DFT results

Q: What does PBEsol ΔSCF on HSE06 geometries give for a Si atom (bonded to 3 Si at 2.35 to 2.55 Å and 1 Ge at 2.47 Å; 2.1 Å from the defect's centre; 7.8 Å into the Si0.75Ge0.25 from the interface) at a Si vacancy (charge -2; 8.9 Å into the Si0.75Ge0.25 from the interface) in a stack of SiO2 on Si0.75Ge0.25(001) strained to Si (remark: atoms' shifts narrowly missed their lab check; one small model of the interface; the alloy is an ordered stand-in; the frozen core made Si's shifts 12% too large in test molecules)?
A: The Si 2p binding energy shift referenced to the average in the interior of defect-free Si₀.₇₅Ge₀.₂₅ is -0.75 eV, the initial-state part of ΔE_B(Si 2p) w.r.t. the mean E_B of interior sites in Si₀.₇₅Ge₀.₂₅ with the defect absent is -0.60 eV and the final-state shift ΔE_fin(Si 2p) relative to the defect-free Si₀.₇₅Ge₀.₂₅ interior mean is -0.15 eV.

Task: estimate the RPBE//rev-vdW-DF2 result for the reaction Ir(C2H4)(Cp)* → Ir(C2H4)* + (Cp)* on Ir(111) (remark: an adsorbate's ring lies on the surface, and has nearly left its metal).
Answer: activation energy (E_a) relative to the adsorbed reactant state 0.32 eV

Q: What does rev-vdW-DF2 give for CH₂CH₂OH(ads) on C₂H₅-precovered Ru(0001) with a C₂H₅ areal density of 4.9 × 10^14 cm⁻² (A = 1.02 nm²) (remark: the layer has a lower arrangement that the search missed; the search may have missed a lower arrangement of the layer)?
A: The shortest C–Ru bond length between adsorbate and surface is 2.18 Å, the shortest O–Ru bond length between adsorbate and surface is 2.23 Å, the longest C-H bond length in the adsorbate is 1.11 Å, the internal C-C bond length of the adsorbate is 1.51 Å, the intra-adsorbate C–O bond length is 1.47 Å and the intra-adsorbate O–H bond length is 0.98 Å.

Task: estimate the r²SCAN+rVV10 result for the band of the C-C stretch of CH3 bonded to C (the 3rd highest in wavenumber of 3 such; 2 modes per cell) at the reacting site after the step O-H* + Mo(NtBu)2(NMe2)2 → O-Mo(NtBu)2(NMe2)* + HNMe2 on α-cristobalite SiO2(101) with 4.9 single silanols per nm² (1.6 nm² cell) (remark: such values missed their lab check in r2SCAN+rVV10; the product may have lower forms).
Answer: minimum harmonic wavenumber among the band's modes 812 cm⁻¹ and ω_harm (highest mode of the band) 816 cm⁻¹

Task: estimate the r²SCAN-D4//ωB97X-D3(BJ) result for the gas-phase oxidative addition Ru(CO)4 + HF → RuHF(CO)4 (remark: the same calculation in ωB97M-V missed its lab check on transition metals' reaction enthalpies).
Answer: ΔH_rxn at 298 K -66.8 kJ mol⁻¹

Task: estimate the PBEsol on HSE06 geometries result for the point defect Rh_{Ti} in antiferrodistortive STO (charge +1, spin 1, about C1 symmetry, nucleus: Ti with 6 O at 1.85 to 2.14 Å, 3.99 Å from the atom with the most spin, mean of 2 alike) (remark: some of the distortion may be the host's own).
Answer: spin density integrated over the atom's Voronoi cell -0.003 electrons

Q: What does r²SCAN on HSE06 geometries give for the (Sc_{Hf}–C_{O}) defect complex in baddeleyite-type hafnia (charge 0, spin 1/2, on the O site with 3 Hf at a mean 2.08 Å, about C1 symmetry, nucleus: Hf with 7 O at 2.03 to 2.23 Å, 3.13 Å from the atom with the most spin) (remark: the isotropic part lacks core polarization)?
A: The isotropic hyperfine coupling constant of ¹⁷⁷Hf is 25.0 MHz and the axial part (A∥ − A_iso)/2 of the ¹⁷⁷Hf hyperfine tensor is 1.50 MHz.

Q: What does optB86b-vdW on r²SCAN geometries give for W impurity in titanium disilicide (TiSi₂) (Cmcm) (rich limits from the elemental reference phases or the onset of spontaneous vacancy formation, neglecting secondary compound phases) (remark: not checked against measurements)?
A: The activation energy for interstitial diffusion at equilibrium under Ti-rich conditions, referenced to the most stable site is 5.44 eV and the activation energy for interstitial diffusion at equilibrium under Si-rich conditions, referenced to the most stable site is 6.23 eV.